With r²SCAN, we obtain for Fe3MnSi4 [R3] a total magnetic moment per atom of 0.6 μ_B/atom.
With r2SCAN+rVV10, we obtain for CaRbAs [P4/nmm] a rigidity modulus of 12 GPa and a tensile modulus of 31 GPa.
With r²SCAN, we obtain for CuTi5Sb3 [P63/mcm] a rigidity modulus of 76 GPa and a tensile modulus of 191 GPa.
Calculations on Ca6Mg7H26 [C2/m] with r²SCAN yield a total magnetic moment per atom of 0.0 μ_B/atom.